First-principles data

| Formula | Space group | System | Method | Remark | Result |
|---|---|---|---|---|---|
| CuInSiS4 | I-4 | Si on In's site | r²SCAN with HSE06 band edges | - | unpaired electrons (charge +1) 0.00; unpaired electrons (charge 0) 1; unpaired electrons (charge -1) 0.00 |
| Sn(SeO3)2 | P21/c | (001) surface, ending in SeO over O and O | DFT (r2SCAN) | - | filled surface states above valence top 0.20 eV; empty surface states below conduction bottom 0.15 eV; tensile surface stress averaged over directions 0.1 N/m |
| AlCdSbTe (11-20) | R3m, No. 160 | AlCdSbTe-terminated, with AlCdSbTe beneath | r²SCAN+rVV10 | - | tensile surface stress averaged over directions 0.5 N/m |
| ZnBaO2 | P3_121, No. 152 | K_Ba defect, in the growth that favours it most | r²SCAN with HSE06 band edges | further charges may be stable | formation energy with Fermi level at valence band top (charge +1) 2.07 eV; formation energy with Fermi level at valence band top (charge 0) 1.21 eV; formation energy with Fermi level at valence band top (charge -1) 1.84 eV |
| 2H-MoS2 (0001) | P6_3/mmc, No. 194 | S-terminated, with Mo beneath | r²SCAN+rVV10 | - | cleavage energy 22.7 meV/Å²; tensile surface stress averaged over directions 0.1 N/m |
| NiSi | Pmmn, No. 59 | dilute B_Si defect | DFT (r2SCAN) | with a chemical potential of -0.16 eV for the replaced atom | heat of solution from its element 1.12 eV |
| stannite-type InZn2CuS4 | - | Mg_In defect | r²SCAN with HSE06 band edges | further charges may be stable | transition level above valence band (0/-1) 0.36 eV; transition level below conduction band (0/-1) 1.68 eV |
| orthorhombic SnCaO3 | - | V_Ca defect | r²SCAN with HSE06 band edges | further charges may be stable | emission width at 300 K (electron capture at charge -1) 0.63 eV |
| Sr3(BO3)P | P63/mmc | Li on Sr's site, site 4f at 1/3 2/3 0.6 | r²SCAN with HSE06 band edges | further charges may be stable | unpaired electrons (charge 0) 1; unpaired electrons (charge -1) 0.00 |
| monoclinic ZrO2 | P2_1/c, No. 14 | Sr_Zr defect | hybrid DFT (HSE06) | the host may rearrange around Sr_Zr(0) | transition level above valence band (0/-2) 1.28 eV; transition level below conduction band (0/-2) 3.93 eV |
| Be2Si2AsP3 | C2, No. 5 | C_As defect | r²SCAN with HSE06 band edges | - | transition level above valence band (0/-1) 0.06 eV; transition level below conduction band (0/-1) 1.62 eV |
| Al5As3S3 | Pmm2 | interstitial As, in the growth that favours it most | r²SCAN with HSE06 band edges | - | formation energy with Fermi level in mid gap 2.32 eV |